First-principles data

amorphous In-Ga-Zn-O (In:Ga:Zn = 2:3:1), In atom (bonded to 5 O; 3.81 Å from the defect) at interstitial H (charge +1; as a hydroxyl; nearest metals Ga at 2.3 Å, Zn at 2.5 Å, In at 2.6 Å, Ga at 3.0 Å and In at 3.2 Å); r2SCAN (remark: not checked against measurements; a learned potential made the glass; without the cell's charged background, about 0.2 eV higher per unit of positive charge; with the core hole its sign may differ); initial-state indium 1s core-electron binding energy minus its mean value in the film without defects: 0.18 eV; initial-state indium 1s core-electron binding energy minus that of the same atom without the defect: -0.09 eV